Formula & Space group & System & Functional & Remark & Result \\
\hline
Pb$_{2}$AlNbO$_{6}$ & Fm$\bar{3}$m & - & MACE-MPA-0 (machine-learned potential) & - & shear modulus (Hill average) 76.64 GPa; Young's modulus (Hill average) 198.2 GPa; elastic constant C11 239.2 GPa; elastic constant C12 120.3 GPa; elastic constant C44 90.87 GPa; Poisson's ratio (Hill average) 0.293 \\
BeHg$_{3}$S$_{4}$ & I$\bar{4}$2m & biaxial ε$_{∥}$ = -0.5%, (001) plane & r²SCAN+D3(BJ)-ATM & - & energy relative to the unstrained cell 0.229 meV/atom; mean in-plane stress, positive in tension -0.332 GPa \\
LuNbO$_{4}$ (lutetium niobate) & F$\bar{4}$3m & - & DFT-HSE06 & without LO-TO splitting & highest zone-center phonon 984 cm-1 \\
NaHgSbTe$_{4}$ & I$\bar{4}$ & - & HSE12s & - & bulk modulus 12 GPa \\
ScGa$_{2}$AlN$_{4}$ & P2/m & - & DFT (LDA) & - & calculated band gap 1.19 eV \\
V$_{3}$Ni$_{2}$ & I4/mmm & uniaxially strained by +2% along [001] & r²SCAN+rVV10 & - & volume 11.9 Å³/atom \\
Rb$_{2}$CaCdF$_{6}$ & Fm$\bar{3}$m & - & DFT-r2SCAN & - & lowest optical phonon at the zone centre (negative if imaginary) -49.14 cm⁻¹; mean electronic relative permittivity 2.169; long-wavelength refractive index (mean over directions) 1.473; birefringence (extraordinary less ordinary index) 0.000 \\
NaBaAgSnS$_{4}$ & I$\bar{4}$ & - & DFT-PBEsol & - & lowest optical phonon at the zone centre (negative if imaginary) 35.20 cm⁻¹; mean electronic relative permittivity 6.061; long-wavelength refractive index (mean over directions) 2.462; birefringence (extraordinary less ordinary index) -0.136 \\